Computed values

tetragonal Ta2Si (ditantalum silicide) (I4/mcm, #140), random distribution of tantalum vacancies, 9% of Ta sites, equivalent to 6.2 per 100 total lattice sites | PBEsol | density: 12.8 g/cm³ | volume change from the perfect crystal with as many sites (uncertain by 0.5 points or more): -2.0 %
bare Mo(110) surface, surface Mo atom (bonded to 2 H and 10 Mo; level with the adsorbate-free surface's top heavy atom; one of 2 alike) beside reacted H2 (split into 2 × H (on Mo)), surface concentration Γ = 0.89 nm⁻² | r2SCAN+rVV10 (remark: other products may be lower) | shortest bond length Mo-H: 1.95 Å | longest bond length Mo-H: 2.07 Å | shortest bond length Mo-Mo: 2.69 Å | longest bond length Mo-Mo: 3.16 Å
a-SiO2 with a surface OH coverage of 4.1 per nm², reaction O-H* + Ru(tmm)(CO)3 → O-Ru(CO)3(tmm·H)* (Ru(tmm)(CO)3 = tricarbonyl(trimethylenemethane)ruthenium) at a full inhibitor layer of trimethoxy(phenyl)silane (bound by SiPh(OMe)3 + H* → SiC8H11O2* + CH4O; 2.1 per nm²), surface cell area 1.45 nm² | r2SCAN+rVV10 (remark: not checked against measurements; one patch of a glass that a learned potential made; the slab has a lower form) | transition-state energy (relative to the separated reactants): 1.02 eV | activation barrier (from the adsorbed state): 1.70 eV | shift of the transition-state energy by the inhibitor (inhibited less uninhibited surface, each at its best site): 0.85 eV | reaction energy (from the separated reactants to the adsorbed products): -0.03 eV
bare Ru(0001) surface, F atom (in F5W; bonded to W) of the adsorbed product of the step WF6 → WF5* + F*, surface concentration Γ = 0.99 nm⁻² | PBEsol ΔSCF on r2SCAN+rVV10 geometries (remark: its lab check passed, but had no case like this; the product may have lower forms) | core-level F 1s binding energy (from the Fermi level, calibrated to one measured line): 684.41 eV